| crystal | system | theory | remark | Fermi level above the amorphous InGaZnO₄ VBM at which charge states 0 and -1 have equal formation energy [eV] |
|---|---|---|---|---|
| interstitial O near the interface of amorphous SiO2 on amorphous InGaZnO4 | 4.7 Å into the amorphous InGaZnO4 from interface 1, bonded to 1 Ga + 1 In + 1 O at charge +2, bonded to 2 Ga + 2 In at charge -2 | r²SCAN | one site in one model; a metastable level in HSE06; the glass itself may hold the carrier; includes a wider rearrangement of the stack; the defect moves or rebonds away from this site; not converged with the cell's size; the same calculation in HSE06 missed its lab check | 1.28 |